Calculated properties

Compound & Case & Method & Remark & Segregation energy E$_{seg}$, referenced to the lowest-energy site in bulk Cu (negative means segregation is favorable) [eV] \\
\hline
interstitial O atom at the asymmetric Σ75 interface joining (3 -4 0) and (2 -11 10) faces of fcc Cu grains, 52.2° misorientation & site at rank 1 of 96 in descending stability according to a machine-learned interatomic potential, solute atoms per area 1.04 nm⁻² & r²SCAN & not checked against measurements; may depend on the cell's size & -1.21 \\